DFT results

Calculations on MoOBr2 (Immm) with DFT-HSE06 yield a theoretical VBM–CBM gap of 0.00 eV.

Calculations on BaMg2IrZn (P4/mmm) with DFT-r2SCAN yield a theoretical VBM–CBM gap of 0.00 eV.

Calculations on La3Co2ScO9 (P-3m1) with DFT-HSE06 yield a theoretical VBM–CBM gap of 3.85 eV.

With DFT-HSE06, we obtain for Na8HfSb4 (Fd-3m) a theoretical VBM–CBM gap of 1.93 eV.